BEEF-vdW gives Hf3TiSe8 (R-3m, No. 166) an optical absorption threshold at 10 per micron of 1.240 eV, a spectral reflectance at 589 nm of 37.98 %, a refractive index at 589 nm of 2.656, an extinction coefficient κ (λ = 589 nm) of 1.940, a refractive index at 193 nm of 1.965 and an extinction coefficient κ (λ = 193 nm) of 1.833. DFT (LDA) gives CoCu3Pt4 (P4/mmm, No. 123) a mean density of states in a window of roughly ±0.2 eV centred on EF of 0.899 states/eV per atom, a spin polarisation in the vicinity of the Fermi level of -22.38 % and a maximum local spin moment of 1.931 μB. DFT-r2SCAN gives Au12Bi3Sb (Fmm2) a formation energy of 0.05 eV atom⁻¹. PET-OMat-S (machine-learned potential) gives Os4Pd5 (I4/mmm, No. 139) a volume per atom of 14.9 A^3/atom.